First-principles data

Within LAK on r2SCAN geometries, an In atom (neighbours O at 2.04, 2.09 and 2.18 Å; nearest metal Zn at 2.77 Å; 3.41 Å from the defect) with the most spin in its sphere at an O vacancy holding one H (charge 0; as H on metal; the missing O was bonded to 2 In and 1 Ga; nearest metals Ga at 1.7 Å, In at 1.9 Å, Ga at 3.3 Å, In at 3.4 Å and Zn at 3.7 Å) in amorphous InGaZnO4 of low density (4.75 g/cm³) (remark: a learned potential made the glass; this form is never the stable one in HSE06) is found to have a spin-up minus spin-down s-electron count in the atomic PAW sphere of 0.208 electrons, an on-site p spin magnetisation within the PAW radius of 0.101 electrons and an atomic d spin population ρd within the PAW radius of -0.010 electrons.